DFT results

Compound; Case; Functional; Remark; Log10 of the uptake rate on TaN(100) over that on SiO2 (150 °C)
bare cubic TaN(100), distorted versus amorphous SiO2 with 4.1 OH per nm²; initial uptake of methoxo(methyl)bis(methylcyclopentadienyl)hafnium with no inhibitor, precursor at 10 Pa; transition-state theory on rev-vdW-DF2//r2SCAN+rVV10 (no better than guessing on published processes); "this method missed its lab check on sticking probabilities; first steps on ideal surfaces, not a film's selectivity; one patch of a glass that a learned potential made; the reference surface relaxed to a lower form; the slab has a lower form; this approach missed its lab check on selectivity; uptake on TaN(100) may be too high"; 0.1